Task: estimate the r2SCAN+rVV10 result for the cesium gadolinium mercury selenide CsGdHgSe$_{3}$ in Cmcm, #63.
Answer: mean Bader charge (Cs) 0.81 e, mean Bader charge (Gd) 1.87 e, mean Bader charge (Hg) 0.23 e and mean Bader charge (Se) -0.97 e

Task: estimate the DFT (r2SCAN) result for intermetallic MgNi$_{2}$In$_{2}$ in P2$_{1}$/m, #11.
Answer: mean Bader charge (Mg) 1.57 e, mean Bader charge (Ni) -0.83 e and mean Bader charge (In) 0.04 e

Task: estimate the r2SCAN+rVV10 result for the rubidium protactinium hafnium selenide Rb$_{3}$Pa$_{3}$HfSe$_{8}$ in R-3m, #166.
Answer: mean Bader charge (Rb) 0.79 e, mean Bader charge (Pa) 1.88 e, mean Bader charge (Hf) 2.00 e and mean Bader charge (Se) -1.25 e

Q: What does DFT (r2SCAN) give for intermetallic La$_{3}$YCu$_{4}$ in P4/mmm, #123?
A: The mean Bader charge (La) is 1.19 e, the mean Bader charge (Y) is 1.52 e and the mean Bader charge (Cu) is -1.27 e.

Q: What does DFT (r2SCAN) give for Ba$_{3}$Ge$_{2}$Bi in Pmc2$_{1}$, #26?
A: The mean Bader charge (Ba) is 1.21 e, the mean Bader charge (Ge) is -1.05 e and the mean Bader charge (Bi) is -1.55 e.

Task: estimate the DFT (r2SCAN) result for intermetallic Pu$_{2}$RhCu$_{3}$ in R-3m, #166.
Answer: mean Bader charge (Pu) 1.00 e, mean Bader charge (Rh) -0.93 e and mean Bader charge (Cu) -0.36 e

Q: What does r2SCAN+rVV10 give for C20H19Br in Pc?
A: The mean Bader charge (C) is -0.04 e, the mean Bader charge (H) is 0.04 e and the mean Bader charge (Br) is -0.10 e.

Q: What does r2SCAN+U give for the lithium plutonium oxide LiPuO$_{2}$ in P2$_{1}$/c, #14?
A: The mean Bader charge (Li) is 0.88 e, the mean Bader charge (Pu) is 2.04 e and the mean Bader charge (O) is -1.46 e.